Calculated properties

Calculations on Au2CuNb3Zn6 (Cmmm) with vdW-DF2 yield a mean atomic volume of 17 Å3/atom.

Calculations on ordered Ta2.5Nb0.5C2 (P4/m) (at p = 3 GPa) with r2SCAN meta-GGA yield a mean atomic volume of 12 Å3/atom.

With HSE06 hybrid DFT, we obtain for CsMnO4Rb2 (I-4) a mean atomic volume of 23 Å3/atom.

Calculations on Ca2VO3 (Immm) (-1.6% uniaxial strain along [010]) with PET-OMat-S (machine-learned potential) yield a mean atomic volume of 13 Å3/atom.

With DFT-LDA, we obtain for Ga2O6Sr3 (I4/mmm) a mean atomic volume of 13 Å3/atom.

Calculations on AlAsGa2P2 (I-4m2) ((001)-plane biaxial strain: -0.75%) with DFT-LDA yield a mean atomic volume of 21 Å3/atom.

Calculations on HgPSb (Cm) with optB88-vdW yield a mean atomic volume of 30 Å3/atom.

Calculations on OSbSe (I4/mmm) with DFT-LDA yield a mean atomic volume of 18 Å3/atom.